Simulation summary

compound, symmetry, system, theory, remark, result
tetragonal TaAu, P4/nmm, 2/2 superlattice, rMS-RPBEl, -, density of states within about 0.4 eV of the Fermi level 0.802 states/eV per atom
orthorhombic Cs₄BiAsSb₄, Fmm2, -, r2SCAN, -, lowest optical phonon at the zone centre (negative if imaginary) 13.13 cm⁻¹
CuCdScS3, Cm, -, HSE06, -, volume 22.6 Å³/atom
tetragonal ScZrP₂, P4/mmm, -, LDA, -, density of states within about 0.2 eV of the Fermi level 0.363 states/eV per atom; mean Fermi velocity 6.761 10⁵ m/s
rhombohedral YTlTe₂, R3̄m, -, PBEsol, doubtful, static permittivity 21.9
BaMn2Sb2O, P4/mmm, on the lattice of BaMn2As2O, LDA, -, calculated band gap 0.00 eV
cubic La₂ZnSi, Fm3̄m, -, BLYP, -, calculated band gap 0.00 eV
trigonal Al₂WO₆, P3̄1m, -, LDA, -, mean electron mass 1.50 m_e